First-principles data

We ran HSE on SnGe3Se2STe [Pm] (remark: doubtful: it includes the strain energy of another functional's geometry) and found that its ΔE_mix vs. Pm SnGe3Se3Te and Pm SnGe3S3Te is 5.508 meV/atom.